First-principles data

According to HSE06 hybrid DFT, CoAsS (space group P213) has an onset of strong absorption (10 per μm) of 2.469 eV, a reflectance at 589 nm of 38.85 %, a refractive index at 589 nm of 4.308, an extinction coefficient at 589 nm of 0.070, a refractive index at 193 nm of 2.032 and an extinction coefficient at 193 nm of 2.590. According to optB86b-vdW, a sheet of Na2PtI6 (space group R-3) (1 layer) has a computed smallest direct gap of 1.454 eV. According to DFT-LDA, TaNbW4Mo10 (space group P4/mmm) has a density of states within about 0.4 eV of the Fermi level of 0.501 states/eV per atom. At the HSE06 hybrid DFT level, Li12Cu3Se2Br13 (space group Cm) (dopants far apart) (remark: doubtful: it includes the strain energy of another functional's geometry) shows an interaction energy of the pair (negative for attraction) of 1.206 eV. According to DFT (PBEsol), TiTa4Mo5(1 1 0) surface (space group P4/mmm) (slab thickness = 6.8 Å) has a work function of 4.76 eV. According to rSCAN, Cl substituting for O (next to 1 Cr and 2 Sc) in Sc2IrCrO8 (space group Cmmm) (12.5% Cl) has a density of states within about 0.4 eV of the Fermi level of 0.319 states/eV per atom, a spin polarisation near the Fermi level of 35.63 %, a net spin moment of the cell of 4.024 μB and a largest spin moment on one atom of 2.319 μB. At the HISS level, the (100) surface of YAgS2 (space group C2) (6.6 Å film) shows an ionization energy of 6.78 eV. According to HSE06 hybrid DFT, the (100) surface of AgZnPO4 (space group I-4) (5.1 Å film) has an electron affinity of 3.93 eV. At the DFT (PBEsol) level, MgCd2Zn3S6 (space group P31m) shows a hole mass (harmonic mean over directions) of 0.462 m_e, a shear modulus (Hill average) of 23.36 GPa, a Young's modulus (Hill average) of 62.78 GPa, a highest zone-centre vibration of the computed cell of 371.3 cm⁻¹, an energy of mixing from MgZnS2 and CdZnS2 in the P3m1 structure of -1.545 meV/atom and a Poisson's ratio (Hill average) of 0.344. At the r2SCAN meta-GGA level, Mo-site Ag (AgMo) in wolframite-type MgMoO4 (space group P2/c) (1 out of 4) shows a lattice constant a of 4.660 Å, a lattice constant b of 5.659 Å, a lattice constant c of 4.985 Å, a mean distance from the doped site to its 4 nearest neighbours of 1.982 Å and a change in volume per atom of 0.679 %. At the DFT (PBEsol) level, EuIr2 (space group Fd-3m) shows a density of states within about 0.4 eV of the Fermi level of 2.459 states/eV per atom, a spin polarisation near the Fermi level of 73.98 % and a largest spin moment on one atom of 6.388 μB. At the DFT (PBEsol) level, Sn-site Ga (GaSn) in AuCu4Sn (space group F-43m) (1 out of 4) (remark: doubtful) shows a substitution energy of 0.10 eV. According to rVV10, a neutral Cu interstitial in CuN3C3H4Cl (space group P-1) (24-atom cell) has a largest shift of a host atom of 0.930 Å. According to WC, the (0001) surface of Ir (space group P63/mmc) (4.4 Å film) (remark: doubtful: it includes the strain energy of another functional's geometry) has a surface energy of 2.62 J/m². According to r2SCAN meta-GGA, Ba2ScSnO6 (space group P4/mmm) has a density of states within about 0.4 eV of the Fermi level of 0.720 states/eV per atom. According to DFT-LDA, rock-salt NpAs(0 0 1) surface (slab thickness = 5.7 Å) has a density of states within about 0.2 eV of the Fermi level of 4.210 states/eV per atom, a spin polarisation near the Fermi level of 93.48 % and a largest spin moment on one atom of 3.724 μB. According to DFT (PBEsol), ordered InP0.5As0.5 (space group Pmn21) has a formation energy of -0.20 eV per atom. According to r2SCAN+D3(BJ), Te-site I (ITe) (next to 2 Mo and 1 W) in ordered W0.25Mo0.75Se1.25Te0.75 (space group P1) (1 out of 6) has a substitution energy of 0.99 eV. At the r2SCAN meta-GGA level, a neutral Co-on-Hf antisite in Hf2Co3Si4 (space group P21/c) (36-atom cell, from the pure elements) (remark: doubtful) shows a formation energy of 2.87 eV. According to DFT (PBEsol), neutral Nb on the Ru site (NbRu) in Nb3MoRu2 (space group P4/mmm) (24-atom simulation cell) has a density of states within about 0.4 eV of the Fermi level of 0.661 states/eV per atom. According to r2SCAN meta-GGA, La2Cu3Al(10-10) surface (space group P63/mmc) (slab thickness = 14.4 Å) has a surface energy of 0.98 J/m². According to MN15-L, CaH4O2BrCl (space group Cm) has an onset of strong absorption (10 per μm) of 5.696 eV, a reflectance at 589 nm of 5.503 %, a refractive index at 589 nm of 1.613, an extinction coefficient at 589 nm of 0.000, a refractive index at 193 nm of 1.976 and an extinction coefficient at 193 nm of 0.294. According to r2SCAN meta-GGA, Ti3AlN2 (space group P63/mmc) has a lattice constant a of 2.980 Å and a lattice constant c of 18.48 Å. At the GAM level, MoSi2-type Ti2Pd shows a density of states within about 0.4 eV of the Fermi level of 0.845 states/eV per atom. According to rMS-RPBEl, a slab cut parallel to the (010) plane of Hf2ZrIn3 (~13 Å slab cut parallel to {110} of the tetragonal parent structure, with Cd occupying the outermost In sites) has a work function of 3.78 eV. According to r2SCAN meta-GGA, ZnAl3 (space group C2/m) (remark: without LO-TO splitting) has a highest zone-center phonon of 311 cm⁻¹. At the r2SCAN meta-GGA level, the (100) surface of Mg2La2Sb2N (space group I4/mmm) (9.1 Å film) shows a surface energy of 0.95 J/m². According to DFT-LDA, W substituting for Ru in Ba3ZrRu2O9 (space group P63/mmc) (1 in 4) (remark: doubtful: it includes the strain energy of another functional's geometry) has a substitution energy of -3.88 eV. At the PET-MAD-S 1.6 (machine-learned potential) level, Tl2S2Te (space group Cmc21) shows a bulk modulus of 23 GPa. According to DFT (PBEsol), the (010) surface of Ti3VC2N2 (space group Cm) (5.9 Å film) has a work function of 3.86 eV. According to r2SCAN meta-GGA, Hf6AlN(11-20) surface (space group R-3) (slab thickness = 8.3 Å) has a density of states within about 0.2 eV of the Fermi level of 0.855 states/eV per atom. At the HSE06 hybrid DFT level, La4AuAg2Ga(10-10) surface (space group R-3m) (slab thickness = 6.1 Å) shows a computed band gap of 0.00 eV.